Computed values

Task: estimate the rev-vdW-DF2 result for atomic carbon adsorbed on rhodium (211).
Answer: nearest surface Rh distance from adsorbate C 1.97 Å